{"formula": "Zn2SnSiN4", "sg": "Pc", "xc": "an optimally tuned hybrid with spin-orbit coupling", "calculated Eg [eV]": 3.18}
{"formula": "ZrTa2B6", "sg": "P6/mmm", "xc": "DFT (r2SCAN)", "modulus of rigidity (G) [GPa]": 221, "Young's modulus (Y) [GPa]": 529}